First-principles data

Formula & Symmetry & Case & Method & Volume [Å³ per atom] \\
\hline
W2RuCo5 & Amm2 & +1.5% uniaxial strain along [010] & DFT-PBEsol & 11.7 \\